Computed values

Si in place of one Sc atom 2.6 Å below the Al/Sc-terminated Al3Sc(111) surface
functional: rev-vdW-DF2
Si height above the topmost atoms of the clean surface: -2.05 Å
off-site displacement of Si: 0.54 Å
nearest Si–Al separation: 2.72 Å
net charge on silicon (Bader partitioning): -1.08 e
maximal displacement magnitude among host atoms: 0.15 Å

SiClF3 adsorbed on Si-terminated ZrSi2(021) (axes c < a < b)
functional: RPBE//rev-vdW-DF2
remark: the same calculation in rev-vdW-DF2 missed its lab check
adsorption energy, with more negative values meaning stronger binding: 0.11 eV
ΔE_form (ref. HF(g), SiH₄(g), HCl(g), H₂(g)): -4.05 eV